Computed values

Task: estimate the DFT (LDA) result for a hafnium atom occupying a niobium lattice site (Hf$_{\mathrm{Nb}}$) in monoclinic K1 Nb1 O3 (space group Pm, No. 6) ((001)-oriented, in-plane biaxial strain of +2.25%, 1 of 6 sites doped) (remark: doubtful: the moment doesn't fit the electron count, so bands are partly filled on this k-mesh).
Answer: calculated largest energy gap near the Fermi level 1.945 eV and calculated E$_{LUMO}$ − E$_{HOMO}$ 0.000 eV